orthorhombic Al₂GaP₃ (Cmc2₁, orthorhombic) | GFN1-xTB (tight binding) | E_mix (ref. GaP and AlP, both P63mc): -42.67 meV atom⁻¹
AlGa5P6 (P31m) | DFT (PBE) | E_mix (ref. GaP and AlP, both P63mc): 1.512 meV atom⁻¹